Calculated properties

Compound & Space group & Case & Theory & Remark & Result \\
\hline
tetragonal CrMo$_2$W & P4/mmm & - & MS-PBEl & doubtful: it includes the strain energy of another functional's geometry & formation energy 0.1 eV/atom \\
HfPbS2Te2 & - & sheet & GGA-PBEsol & - & calculated bandgap energy 0.0 eV \\
cubic FLi$_3$Te & Pm-3m & - & LDA & - & atomic volume 14 Å³ per atom \\
MoSSe & Pnnm & sheet, 2 layers & r2SCAN+rVV10 & - & EA 4.1 eV \\
NaLiRaSnSe4 & I-4 & - & HSE06 & - & conduction-band effective mass 0.27 mₑ \\
In3Se & R-3m & (10-10) surface, 3.4 Å film & HISS & - & calculated bandgap energy 0.0 eV \\
tetragonal Co$_2$Hf$_2$In(100) surface & P4/mbm & d$_{slab}$ = 10.6 Å & r2SCAN+rVV10 & - & calculated bandgap energy 0.0 eV \\
tetragonal Nb$_8$Ni$_3$Pt & I4mm & - & r²SCAN & - & K$_0$ 194 GPa \\